r2SCAN+D3(BJ) predicts that NbMoReWS8 (No. 25) has a density of states N(E) averaged over approximately EF ± 0.4 eV of 0.332 states/eV per atom.

r2SCAN+D3(BJ) gives Bi2O3 (No. 227) a lattice parameter a of 11.19 Å, a density of 8.847 g/cm^3 and an average distance from each atom to its closest neighbor of 2.117 Å. Measurements on Bi2O3 (α (bismite), P21/c) find a density of 9.371 g/cm³ (298 K, X-ray density).

rSCAN predicts that CsRbPdIBr5 (No. 44) (remark: doubtful) has a direction-averaged hole mass mh (harmonic mean) of 0.971 mₑ.

GW (G₀W₀@PBE) gives BaSr2S3 (P-3m1) a calculated band gap of 3.67 eV.